Computed values

Within GGA-PBEsol, tetragonal MnSn (P4/mmm) (remark: doubtful: it includes the strain energy of another functional's geometry) is found to have a ΔHf of 0.3 eV per atom.
Within MS2, cubic Na6Se2O8FCl (Fm-3m) (remark: doubtful: it includes the strain energy of another functional's geometry) is found to have a ΔHf of -1.7 eV per atom.
trigonal RuZrTiN3 (P3m1) was studied in RPBE (remark: doubtful: it includes the strain energy of another functional's geometry), where its ΔHf equals -0.8 eV per atom.
Within GGA-PBEsol, monoclinic CdZn3SeSTe2 (Cm) is found to have a ΔHf of -0.5 eV per atom.
monoclinic WGeSn (C2/m) was studied in r²SCAN, where its ΔHf equals 0.3 eV per atom.
Within GGA-PBEsol, tetragonal BSbO4 (I4_1/amd) is found to have a ΔHf of -1.8 eV per atom.
Within r2SCAN+D3(BJ), orthorhombic CsTlBrF2 (Imm2) is found to have a ΔHf of -2.1 eV per atom.
Within GGA-PBE, orthorhombic VSnS4 (Cmmm) (remark: doubtful: it includes the strain energy of another functional's geometry) is found to have a ΔHf of -0.4 eV per atom.
Within LDA, CdTe2 (Pa-3) is found to have a ΔHf of -0.2 eV per atom.
trigonal ordered Mg0.5Hg0.5O (P3m1) was studied in r²SCAN, where its ΔHf equals -1.5 eV per atom.
Within AM05, tetragonal TaVS5 (I4mm) (remark: doubtful: it includes the strain energy of another functional's geometry) is found to have a ΔHf of -0.4 eV per atom.
CdZnAsCl (P3m1) was studied in optB88-vdW, where its ΔHf equals -0.5 eV per atom.